Calculated properties

zinc substituted for silicon at the Σ11 (113)[11̄0] symmetrical tilt grain boundary in fluorite-structured CoSi₂, X_Si substitutional at the GB, distance to GB plane 1.6 Å, one X atom per 0.94 nm² by r²SCAN (remark: not checked against measurements) => segregation energy from a substitutional site in bulk CoSi2 (negative if bound) -0.89 eV
dissociative ionization of gas-phase ZrCl₂(NH₂) by electron impact to give ZrCl(NH₂)⁺ + Cl + 2e⁻ by ωB97M-V//ωB97X-D3(BJ) (remark: not checked against measurements) => thermochemical threshold energy at 0 K 11.96 eV
single Mn adatom on monolayer h-BN, adsorption only, no surface reaction by HSE06+D3(BJ)//r2SCAN+rVV10 (remark: the same calculation in r2SCAN+rVV10 missed its lab check) => binding energy against the free atom (positive if bound) 0.32 eV
pristine Rh(111), surface Rh atom (bonded to 9 Rh, and to Al of the adsorbate; level with the adsorbate-free surface's top heavy atom; one of 2 alike) beside reacted AlMe2(OiPr) (split into C4H10AlO (on Rh) and CH3 (on Rh)), surface coverage 1.01 nm⁻² by r2SCAN ΔSCF on r2SCAN+rVV10 geometries (remark: its lab check passed, but had no case like this; other products may be lower) => core-level Rh 3d5/2 binding energy (from the Fermi level, calibrated to one measured line) 306.83 eV, core-level Rh 3d5/2 binding-energy shift (relative to the substrate's own line) -0.39 eV, initial-state part of the Rh 3d5/2 shift (relative to the substrate's own line) -0.54 eV, final-state (screening) part of the Rh 3d5/2 shift (relative to the substrate's own line) 0.15 eV
alpha-quartz SiO₂, substitutional Pd impurity at the Si site, spin-polarized, total moment 2 μB at charge state 0 and 1 μB at charge state -1, not the lowest-energy structure but a metastable one at charge state -1 by HISS (remark: the spin is unsure; a lower state was found; such values missed their lab check) => relaxation energy (charge 0, from the geometry of charge -1) 1.17 eV, Huang Rhys factor (charge 0, from the geometry of charge -1) 41, effective phonon energy (charge 0, along the 0/-1 configuration coordinate) 22 meV, relaxation energy (charge -1, from the geometry of charge 0) 1.22 eV, Huang Rhys factor (charge -1, from the geometry of charge 0) 37, effective phonon energy (charge -1, along the 0/-1 configuration coordinate) 26 meV
polar Pca2₁ phase of ZrO₂ with 6.25 cat.% Ce, (001) growth plane, +1% biaxial strain, disorder represented by a single quasi-random Zr₃₀Ce₂O₆₄ supercell by HSE06 on r2SCAN+rVV10 geometries (remark: not checked against measurements) => calculated band gap (counting any defect levels) 3.9 eV
SiH₃Cl on Si(111) whose top Si atoms each carry one H, coverage 0.87 × 10¹⁴ cm⁻², molecular state by ωB97M-V//r2SCAN+rVV10 (remark: not checked against measurements) => adsorption energy (negative if bound) -0.24 eV
hydrolytic cleavage of the Si–N bond in water, aided by H₃PO₄, at a Si(OH)-NH vertex of the otherwise H-capped Si₄(NH)₆ cage used to model silicon nitride, 3 extra explicit H2O, [etchant] = 1 M, associative pathway by PBE0-D3(BJ)/SMD//B3LYP-D4 (remark: this method missed its lab check; ωB97M-V's Si-N barriers are far below those from measured etch rates) => Gibbs energy barrier at 25 °C (largest rise from the reactants or any minimum reached first) 54.2 kJ/mol, log10 of the Eyring rate per bond in s⁻¹ (25 °C, 1 mol/L of etchant) 3.3
isolated neutral C–V diatomic system, lowest unrestricted SCF solution located by scalar-relativistic LDA (remark: unlike r2SCAN's) => net number of unpaired spins (0.5 Å apart) 1, net number of unpaired spins (0.9 Å apart) 1
H₂O on a β-Si₃N₄(0001) substrate with OH and NH areal densities of 6.0 and 6.0 nm⁻², respectively, coverage 0.67 × 10¹⁴ cm⁻², molecular state by RPA+rSE@PBEsol//r2SCAN+rVV10 (remark: not checked against measurements; the surface is metastable, as it has a lower form) => adsorption energy (negative if bound) -0.56 eV
diamond-cubic Ge, pair made of a single vacancy and F at an interstitial site, total magnetic moment 2 μB for q = -1 and 1 μB for q = -2 by HISS (remark: the spin is unsure; such values missed their lab check) => relaxation energy (charge -1, from the geometry of charge -2) 0.15 eV, relaxation energy (charge -2, from the geometry of charge -1) 0.15 eV
TiN(001)/a-HfO₂/TiN(001) stack with 5.2 extra O atoms per nm², O atom (bonded to 5 Ti at 2.05 to 2.23 Å; 0.1 Å from the defect's centre; in the electrode's outer plane) at an N vacancy (in the electrode's outer plane) in a stack by PBEsol ΔSCF on r2SCAN geometries (remark: atoms' shifts narrowly missed their lab check; one small model of the interface; the stack has a lower, rebuilt form; atoms move off their sites) => core-level O 1s binding-energy shift (relative to the same atom without the defect) 1.06 eV, initial-state part of the O 1s shift (relative to the same atom without the defect) 1.23 eV, final-state (screening) part of the O 1s shift (relative to the same atom without the defect) -0.17 eV